Computed values

| Compound | Symmetry | System | Method | Remark | Result |
|---|---|---|---|---|---|
| InAl₃P₄ | P4̄3m | Pd substitutional on Al, ordered alloy | DFT (r2SCAN) | - | nearest-neighbor Pd-P distance (charge state +2) 2.34 angstrom; displacement of Pd from the lattice site in charge state +2 0.02 angstrom; nearest-neighbor Pd-P distance (charge state +1) 2.35 angstrom; displacement of Pd from the lattice site in charge state +1 0.07 angstrom; nearest-neighbor Pd-P distance (charge state 0) 2.35 angstrom; displacement of Pd from the lattice site in charge state 0 0.13 angstrom |
| GaAl3P4 | P-43m | Pd on Al's site, an ordered alloy | DFT (r2SCAN) | this charge state isn't settled | nearest-neighbor Pd-P distance (charge state +1) 2.33 angstrom; displacement of Pd from the lattice site in charge state +1 0.18 angstrom; nearest-neighbor Pd-P distance (charge state 0) 2.38 angstrom; displacement of Pd from the lattice site in charge state 0 0.01 angstrom; nearest-neighbor Pd-P distance (charge state -1) 2.37 angstrom; displacement of Pd from the lattice site in charge state -1 0.10 angstrom |